PET-OMAD-S (machine-learned potential) predicts that Mg7S2Se3Te2 (No. 160) (remark: without LO-TO splitting) has a highest zone-center phonon of 370 cm⁻¹.

PBEsol+DMFT predicts that InNi4Gd (No. 216) has a largest lasting moment of a d shell in the paramagnet of 0.088 μB, a largest instantaneous moment of a d shell of 1.015 μB and a mass enhancement of the quasiparticles of 1.492.

DFT (LDA) predicts that Co2CeMgP2 (No. 164) has a formation energy of -0.87 eV per atom.

DFT (r2SCAN) gives SrPb5Te6 (C2/m) (+3% biaxial strain in the (010) plane) a lowest optical phonon at the zone centre (negative if imaginary) of -41.34 cm⁻¹, a mean electronic relative permittivity of 16.01 and a long-wavelength refractive index (mean over directions) of 4.001.

vdW-DF-cx gives tetragonal CdAg2I4 (No. 121) (+2.4% biaxial strain in the (100) plane) a lowest optical phonon at the zone centre (negative if imaginary) of 24.38 cm⁻¹.

DFT (PBEsol) gives InZr4SiN2 (No. 187) a bulk modulus of 158 GPa.

SOGGA gives TiHf3C4 (No. 65) a volume of 11.6 Å³ per atom.

PET-OMAD-S (machine-learned potential) predicts that PtLi5 (No. 123) has an elastic constant C11 of 24.69 GPa, an elastic constant C12 of 36.72 GPa, an elastic constant C13 of 19.03 GPa, an elastic constant C33 of 29.45 GPa and an elastic constant C44 of 18.30 GPa.